Calculated properties

Sc3AlSe3S3 [R3] was studied in MACE-MPA-0 (machine-learned potential), where its volume per atom equals 21.9 Å³/atom.
Within DFT (PBEsol), monoclinic MgCd3S2TeSe [No. 6] is found to have a volume per atom of 27.3 Å³/atom.